DFT results

| Formula | Space group | Method | Result |
|---|---|---|---|
| monoclinic Cd3Tl2Sb3 | No. 12 | r2SCAN+rVV10 shifted to the HSE06 gap | refractive index for 589 nm light polarised parallel to the b-axis 4.95; real part of the refractive index for E ∥ c at 589 nm 4.80; refractive index at 589 nm normal to the bc plane 5.37 |
| CaNb2O6 | C2/m | r2SCAN with spin–orbit coupling | r2SCAN+SOC band gap 4.18 eV |